- In5AlAs2Sb4 (P1), P substituting for Sb (site 2 of 4), 1 in 12: HSE06 theoretical gap between the highest occupied and lowest unoccupied levels 0.130 eV
- SbVO4 (I41md, no. 109), Vac_O[0] (next to 2 Sb and 1 V), 24 atoms/cell: r²SCAN+D3(BJ) theoretical gap between the highest occupied and lowest unoccupied levels 0.000 eV
- Sc5AlN6 (Pmmm, no. 47), V_Sc[0] (site 1 of 3), 48 atoms/cell: HSE06 theoretical gap between the highest occupied and lowest unoccupied levels 0.000 eV
- kaliochalcite (KH3Cu2S2O10), S_i[0], 36 atoms/cell: HISS theoretical gap between the highest occupied and lowest unoccupied levels 2.876 eV, total spin moment m_s of the cell 4 μB, largest local magnetic moment (spin contribution) 0.824 μB
- In2GaAs2Sb (P1, no. 1), Zn_Ga (next to 3 As and 1 Sb), 1 out of 6: vdW-DF2 theoretical gap between the highest occupied and lowest unoccupied levels 0.000 eV
- zinc-blende GaSb (F-43m), neutral Sb vacancy, 32-atom cell: LDA theoretical gap between the highest occupied and lowest unoccupied levels 0.000 eV
- mercuric selenide (P42/mnm, no. 136): MS1 theoretical gap between the highest occupied and lowest unoccupied levels 0.000 eV
- mcbirneyite (copper(II) orthovanadate), Si_V, 1 out of 4: M06-SX theoretical gap between the highest occupied and lowest unoccupied levels 1.730 eV, total spin moment m_s of the cell 5 μB, largest local magnetic moment (spin contribution) 0.790 μB